DFT results

Q: What does PBE+D3(BJ) give for SnHfCl₈ (No. 3) (1 + 1 superlattice)?
A: The E_f is -1.48 eV/atom.